DFT results

free-standing HfO2 slab (parent phase: monoclinic P21/c, orientation: (001), cation layers: 6), 26 Å² surface cell, 3 H2O added to each of the top and bottom faces
functional: r2SCAN+rVV10
remark: not checked against measurements; some molecules are loosely bound and turn easily; sensitive to the arrangement of H; the k-mesh can miss a band edge
two-surface average ionization energy (IE): 7.08 eV
E_vac − E_CBM averaged over both faces: 2.40 eV
calculated E_gap (counting any surface states): 4.7 eV

a free-standing (001) film of 4 cation layers cut from polar orthorhombic (Pca21) Hf0.5Zr0.5O2, polar axis c, Hf and Zr in alternate planes, with 2 H2O taken up on each face and 1 × (H⁺ taken off on the positive face and H⁺ added on the negative face) per 26 Å² cell
functional: one-shot HSE06 on r2SCAN+rVV10 orbitals and geometries
remark: not checked against measurements; sensitive to the arrangement of H; the k-mesh can miss a band edge
IP of the P+ surface: 6.78 eV
ionization energy (IE) at the face with negative polarization charge: 6.36 eV
χ (P⁺ surface): 1.00 eV
P− surface electron affinity: 0.58 eV
calculated E_gap (counting any surface states): 5.8 eV

a free-standing (111) film of 5 cation layers cut from polar orthorhombic (Pca21) ZrO2, polar axis c, at -3% biaxial strain, with 1 × (OH⁻ added on the positive face and H⁺ added on the negative face) per 43 Å² cell
functional: r2SCAN+rVV10
remark: the same calculation in HSE06 missed its lab check; sensitive to the arrangement of H; the k-mesh can miss a band edge
ionisation energy I from bulk Ev at the surface with positive bound charge: 6.63 eV
bulk-referenced IP on the negative side of the polarization: 6.71 eV

freestanding (101)-oriented rutile GeO2 (P42/mnm) film 6 cation layers thick, 2×1 slab, coverage of 2 H2O per 46 Å² on each face
functional: r2SCAN+rVV10
remark: the same calculation in HSE06 missed its lab check; sensitive to the arrangement of H; the k-mesh can miss a band edge
depth of the bulk valence band maximum below the average of the two surface vacuum levels: 7.28 eV